[ωB97X-D3(BJ)] gaseous BBr3(thf)⁺, doublet, cation of: tribromo(tetrahydrofuran)boron: minimum center–ligand bond length r(B–Br) = 1.912 Å, longest center-to-ligand B–Br distance = 2.063 Å, internuclear separation R(B–O) = 1.472 Å, minimum bond angle θ(Br–B–Br) = 85 deg, largest Br–B–Br bond angle = 116 deg, minimum Br-B-O angle = 111 deg